Within r2SCAN+rVV10, a surface Ga atom (bonded to 3 O, and to O of the adsorbate; 0.9 Å below the adsorbate-free surface's top heavy atom) beside the adsorbed product of the step O-H* + O-AlMe(OiPr)* → (O)2Al(OiPr)* + CH4 (earlier: AlMe2(OiPr) monomer binds at O-H and loses Me as CH4) on amorphous InGaZnO4 with 6.9 OH per nm² (coverage 0.86 per nm²) (remark: one small patch, and a learned potential made the glass; the surface is metastable, as it has a lower form; the product may have lower forms) is found to have a smallest bonded Ga–O distance of 1.77 Å, a length of the longest gallium–oxygen bond of 1.88 Å and a bond length between surface Ga and adsorbate O of 2.00 Å.